Task: estimate the RPBE result for SrCu2Ga [R-3m, #166] (remark: not checked against measurements).
Answer: ρλ along the a axis at constant λ 9.05 ×10⁻¹⁶ Ω m², (ρ₀λ)_c, constant mean free path 34.3 ×10⁻¹⁶ Ω m² and orientation-averaged ρ₀λ figure of merit in the constant-mean-free-path approximation 12.0 ×10⁻¹⁶ Ω m²

Q: What does r2SCAN give for Cs4Au7Sn2 [R-3m, #166] (at the r2SCAN equilibrium geometry)?
A: The ρλ along the a axis at constant λ is 65.3 ×10⁻¹⁶ Ω m², the (ρ₀λ)_c, constant mean free path is 34.2 ×10⁻¹⁶ Ω m² and the ratio λ/⟨σ⟩ of mean free path to direction-averaged conductivity (constant λ) is 50.1 ×10⁻¹⁶ Ω m².

Q: What does r2SCAN + SOC give for LuNiBC [P4/nmm, #129] (at the r2SCAN equilibrium geometry)?
A: The ρλ along the a axis at constant λ is 25.8 ×10⁻¹⁶ Ω m², the (ρ₀λ)_c, constant mean free path is 20.0 ×10⁻¹⁶ Ω m² and the ratio λ/⟨σ⟩ of mean free path to direction-averaged conductivity (constant λ) is 23.5 ×10⁻¹⁶ Ω m².

Q: What does PBEsol give for inverse perovskite La3InN (at the r2SCAN equilibrium geometry) (remark: without dispersion, so weakly bound layers or chains may lie too far apart)?
A: The ρλ at constant λ is 21.1 ×10⁻¹⁶ Ω m².

Task: estimate the r2SCAN result for B2 PdAl [Pm-3m, #221] (remark: not checked against measurements).
Answer: ρλ at constant λ 8.11 ×10⁻¹⁶ Ω m²

Task: estimate the PBEsol result for TiRuSi [Ima2, #46] (at the r2SCAN equilibrium geometry, lattice constants ordered c < a < b).
Answer: ρλ along the a axis at constant λ 18.1 ×10⁻¹⁶ Ω m², ρ₀λ product along b (constant mean free path approximation) 63.6 ×10⁻¹⁶ Ω m², (ρ₀λ)_c, constant mean free path 54.4 ×10⁻¹⁶ Ω m² and ratio λ/⟨σ⟩ of mean free path to direction-averaged conductivity (constant λ) 33.6 ×10⁻¹⁶ Ω m²

Task: estimate the r2SCAN result for La2InGe2 [P4/mbm, #127] (at the r2SCAN equilibrium geometry).
Answer: ρλ along the a axis at constant λ 34.1 ×10⁻¹⁶ Ω m², (ρ₀λ)_c, constant mean free path 14.6 ×10⁻¹⁶ Ω m² and ratio λ/⟨σ⟩ of mean free path to direction-averaged conductivity (constant λ) 23.6 ×10⁻¹⁶ Ω m²

Q: What does LAK give for AuCu3-type LaTl3 (at the r2SCAN equilibrium geometry)?
A: The ρλ at constant λ is 13.4 ×10⁻¹⁶ Ω m².

Q: What does r2SCAN + SOC give for hcp hafnium [P63/mmc, #194] (at the r2SCAN equilibrium geometry)?
A: The ρλ along the a axis at constant λ is 15.3 ×10⁻¹⁶ Ω m², the (ρ₀λ)_c, constant mean free path is 12.6 ×10⁻¹⁶ Ω m² and the ratio λ/⟨σ⟩ of mean free path to direction-averaged conductivity (constant λ) is 14.3 ×10⁻¹⁶ Ω m².

Task: estimate the r2SCAN result for cubic strontium disilicide (at the r2SCAN equilibrium geometry) (remark: its Fermi surface is small, so slight doping could change this greatly; it has a gap, or nearly one, in some functional, so may be no metal).
Answer: ρλ at constant λ 275 ×10⁻¹⁶ Ω m²

Task: estimate the RPBE result for Cu2ScAl [Fm-3m] (remark: not checked against measurements).
Answer: ρλ at constant λ 12.5 ×10⁻¹⁶ Ω m²

Q: What does HSE06 give for Ti5CuSb3 [P63/mcm, #193] (at the r2SCAN equilibrium geometry)?
A: The ρλ along the a axis at constant λ is 31.7 ×10⁻¹⁶ Ω m², the (ρ₀λ)_c, constant mean free path is 15.5 ×10⁻¹⁶ Ω m² and the ratio λ/⟨σ⟩ of mean free path to direction-averaged conductivity (constant λ) is 23.5 ×10⁻¹⁶ Ω m².